Simulation summary

With r2SCAN, we obtain for AlFe₅W₂B₂ in P4/mbm an average volume of tungsten atoms by Bader partitioning of 13.6 Å³, an average volume of iron atoms by Bader partitioning of 11.5 Å³, an average volume of aluminum atoms by Bader partitioning of 4.9 Å³ and an average volume of boron atoms by Bader partitioning of 7.3 Å³.
With r2SCAN+rVV10, we obtain for C₈H₆N₂ in P2₁2₁2₁ an energy separation ΔE to the next valence band of 0.00 eV.
With r2SCAN, we obtain for Aurivillius-phase strontium bismuth niobium oxide in Cmc2₁ a mean Bader effective charge QB of Sr of 1.63 e, a mean Bader effective charge QB of Bi of 1.98 e, a mean Bader effective charge QB of Nb of 2.86 e and a mean Bader effective charge QB of O of -1.26 e.
Calculations on C₁₀H₂₄ClGaN₂O₂ in P1̄ with r2SCAN+rVV10 yield an energy separation ΔE to the next valence band of 0.04 eV.
Calculations on Zn₂Pd₆La₃ in Im3̄m with r2SCAN yield a saturation magnetisation μ_0M_s of 0.033 T and a spin polarization at the Fermi level of -13 %.
With r2SCAN, we obtain for In₂Au₉La₃ in Immm an enthalpy of formation of -0.7 eV atom⁻¹.
With r2SCAN, we obtain for Al₅Co₂ in P6₃/mmc an unscreened plasma energy of the conduction electrons of 2.26 eV, a lowest unscreened intraband plasma energy over electric-field directions of 1.78 eV, a lowest-energy plasmon of 18.55 eV, a solar absorptance of an opaque sample of 47 %, a VLT (10 nm film) of 21 % and a hyperbolic window width of 0.00 eV.
Calculations on Tl₂Cu₃AsF₁₂ in R3̄m with r2SCAN+U+rVV10 yield a cell volume per atom of 16 Å^3/atom.